Simulation summary

[r2SCAN+rVV10] amorphous HfO2 with 6.7 OH per nm², reaction O-H* + HfCl4 → O-HfCl3* + HCl at a full inhibitor layer of imidazole (bound by imidazole + OH* → C3H3N2* + H2O; 3.3 per nm²), 1.19 nm² cell (remark: an unconfirmed saddle; one patch of a glass that a learned potential made): atoms-in-molecules (AIM) charge of the reacting H atom at the transition state = 0.43 e, atoms-in-molecules (AIM) charge of the reacting Hf atom at the transition state = 2.55 e, atoms-in-molecules (AIM) charge of the reacting Cl atom at the transition state = -0.49 e